First-principles data

At the r2SCAN meta-GGA level, a (001) slab of In2 Ni1 Y1 in Cmcm (3.6 Å film) shows a workfunction of 3.94 eV.

According to DFT (PBEsol), S3 Sn2 Te1 in P3m1 has an electronic density of states near the Fermi level (within about 0.4 eV) of 0.238 states/eV per atom.

At the OFR2 level, Au2 Mg1 Rb2 Te4 Zn1 in C222 shows a hole effective mass (harmonic mean over directions) of 0.667 m0.

According to r2SCAN meta-GGA, a (110) slab of Nb3 Ta2 Zr1 in P4/mmm (4.7 Å film) has a mean distance to the closest neighbouring atom of 2.670 Å, a slab thickness between the outermost nuclei of 2.333 Å and a closest atom–atom distance of 2.615 Å.

At the r2SCAN meta-GGA level, Ag1 Hf1 Zr4 in P4/mmm shows a unit cell dimension a of 3.192 Å, a c lattice constant of 12.99 Å, a theoretical density of 8.169 g/cm^3, a mean distance to the closest neighbouring atom of 3.103 Å and a closest atom–atom distance of 3.030 Å.

According to r2SCAN meta-GGA, a (001) slab of In3 Pd2 Sr2 in C2/m (7.0 Å film) has a mean distance to the closest neighbouring atom of 2.884 Å, a slab thickness between the outermost nuclei of 5.918 Å and a closest atom–atom distance of 2.764 Å.

At the HSE06 hybrid DFT level, a (100) slab of S2 Sc2 Se1 in Immm (11.1 Å film) shows a calculated minimum direct band gap of 2.177 eV.

At the HSE06 hybrid DFT level, a neutral O vacancy (site 1 of 4) in LuWO4Cl in P-1 (28-atom cell, from the pure elements) (remark: doubtful: it includes the strain energy of another functional's geometry) shows an E_f of 5.33 eV.

At the HSE06 hybrid DFT level, the (100) surface of BeHg2Te3 in Cmc21 (6.5 Å film) shows a mean distance to the closest neighbouring atom of 2.558 Å, a slab thickness between the outermost nuclei of 4.300 Å and a closest atom–atom distance of 2.450 Å.

According to PET-MAD-S 1.6 (machine-learned potential), Ge5 Si1 in P2_1/m has a shear modulus (VRH average) of 39.98 GPa, an E_VRH of 99.97 GPa, a Poisson's ratio from the Hill-averaged bulk and shear moduli of 0.250, a HV (empirical estimate) of 6.037 GPa, a longitudinal sound velocity vl (polycrystalline) of 4.983 km s⁻¹ and a polycrystalline transverse sound velocity of 2.876 km s⁻¹.

According to r2SCAN+SOC, the (110) surface of W5Mo3 in P4/mmm (4.4 Å film) (remark: doubtful: it includes the strain energy of another functional's geometry) has a γ_surf of 3.20 J/m2.

According to MS-B86bl, an isolated sheet of S4 Sb6 Te5 in C2/m (2 layers) has an ionization energy of 5.13 eV.

At the r2SCAN meta-GGA level, a sheet of ZrTiSe2Te2 in Pm (1 layer) (remark: doubtful: it includes the strain energy of another functional's geometry) shows a formation energy of -1.15 eV per atom.

According to r2SCAN meta-GGA, a neutral P vacancy in GaAl3P2As2 in Cmm2 (32-atom cell) has a calculated widest gap in the density of states around EF of 0.732 eV and a calculated E_gap (HOMO-LUMO) of 0.000 eV.

According to rVV10, a sheet of NiTa2Se6 in C2/m (1 layer) has an energy of cleavage of 0.42 J/m2.

According to DFT (PBEsol), Sc substituting for Zr in Hf2ZrRhAu2Al3 in Amm2 (1 in 4) has a substitution energy of -0.11 eV.

At the r2SCAN meta-GGA level, a (010) slab of Al2 In2 P1 Sb3 in Cm (10.9 Å film) shows an ionization energy of 5.12 eV.

At the BEEF-vdW level, the (001) surface of ZrNiSi2 in Cmcm (3.8 Å film) shows a workfunction of 4.77 eV.

According to r2SCAN meta-GGA, Ru1 Si1 Ti1 in P-62m has a formation energy of -0.89 eV per atom.

According to DFT (PBEsol), Br substituting for Te (next to 3 Bi) in a sheet of BiSbSeTe2 (12.5% Br) (remark: doubtful: the moment doesn't fit the electron count, so bands are partly filled on this k-mesh) has a total spin magnetic moment of the cell of 0.541 μB and a highest spin moment of any atom of 0.035 μB.

At the vdW-DF-cx level, the (001) surface of CaMg3Zn in P21/m (7.8 Å film) shows a workfunction of 2.27 eV.

At the PET-OMat-S (machine-learned potential) level, a (10-10) slab of Au1 Zn5 in P-62m (12.4 Å film) shows a γ_surf of 0.75 J/m2.

According to r2SCAN meta-GGA, Cu1 Ni4 in I4/mmm has a bulk modulus K of 205 GPa.

At the r2SCAN meta-GGA level, a (11-20) slab of N1 S1 Sc2 in P6_3/mmc (6.6 Å film) shows an electronic density of states near the Fermi level (within about 0.2 eV) of 0.528 states/eV per atom.